## indium nitride (InN) (space group P-6m2)
GFN1-xTB (tight binding) results
relative energy vs. the wurtzite polymorph: 388.9 meV per atom

## layered hexagonal AlN (space group P63/mmc)
WC results
remark: doubtful: it includes the strain energy of another functional's geometry
relative energy vs. the wurtzite polymorph: 98.12 meV per atom